DFT results

Y4PSe3 (Pm-3m) by WC → mean density of states in a window of roughly ±0.2 eV centred on E_F 0.400 states/eV per atom
Ti3Co3Si2Ge (P-6) by DFT-PBE → mean density of states in a window of roughly ±0.2 eV centred on E_F 0.792 states/eV per atom, electron spin polarization in an energy window around E_F 3.43 %, largest local spin magnetic moment μ_spin 0.108 μB
PtTe (P63mc) by DFT-r2SCAN → mean density of states in a window of roughly ±0.2 eV centred on E_F 0.741 states/eV per atom, ⟨v_F⟩ 5.959 10⁵ m/s
HfTaNb2N4 (P2/m), pressure: 2.5 GPa by revTPSS → mean density of states in a window of roughly ±0.2 eV centred on E_F 0.389 states/eV per atom
K2PbCuI6 (Fm-3m) by DFT-PBEsol (remark: doubtful) → mean density of states in a window of roughly ±0.2 eV centred on E_F 0.289 states/eV per atom
AuPb4 (Ccce), [100]–[001] shear strain: +1.8% by DFT-PBE → mean density of states in a window of roughly ±0.2 eV centred on E_F 0.472 states/eV per atom
TaHfS2Se2 (P-6m2) by DFT (LDA) → mean density of states in a window of roughly ±0.2 eV centred on E_F 0.550 states/eV per atom
ZrTiSi2 (Pmn21), (001) in-plane biaxial strain of +1%, no out-of-plane cell relaxation by DFT (LDA) → mean density of states in a window of roughly ±0.2 eV centred on E_F 0.296 states/eV per atom
Hf2ZrTiSi4 (Pm), [010]–[001] shear strain: +0.75% by DFT-PBEsol → mean density of states in a window of roughly ±0.2 eV centred on E_F 0.262 states/eV per atom, ΔE vs. the undeformed cell 0.447 meV atom⁻¹, τ 1.166 GPa
Al2Rh (P4/mmm) by RPBE → mean density of states in a window of roughly ±0.2 eV centred on E_F 0.433 states/eV per atom, ⟨v_F⟩ 7.105 10⁵ m/s
Cu2NF (P-4m2) by r2SCAN+D3(BJ) → mean density of states in a window of roughly ±0.2 eV centred on E_F 0.327 states/eV per atom, ⟨v_F⟩ 3.544 10⁵ m/s
CaMnS3 (I4/m) by DFT-PBE → mean density of states in a window of roughly ±0.2 eV centred on E_F 0.222 states/eV per atom, electron spin polarization in an energy window around E_F -54.69 %, largest local spin magnetic moment μ_spin 2.970 μB
NiCo5Pd2 (P3m1), +1.5% biaxial strain in the (0001) plane by DFT-PBE → mean density of states in a window of roughly ±0.2 eV centred on E_F 0.951 states/eV per atom, electron spin polarization in an energy window around E_F -61.13 %, largest local spin magnetic moment μ_spin 1.768 μB
WNI, ultrathin sheet by DFT-PBE → mean density of states in a window of roughly ±0.2 eV centred on E_F 0.606 states/eV per atom
PbSiGe6 (Amm2), under uniaxial strain of +0.8% in the [010] direction by PBEsol+D3 (remark: doubtful: the k-mesh, or the interpolation on it, may be too coarse) → mean density of states in a window of roughly ±0.2 eV centred on E_F 0.071 states/eV per atom
Hg2InVAs4 (I-4) by DFT-PBE → mean density of states in a window of roughly ±0.2 eV centred on E_F 0.288 states/eV per atom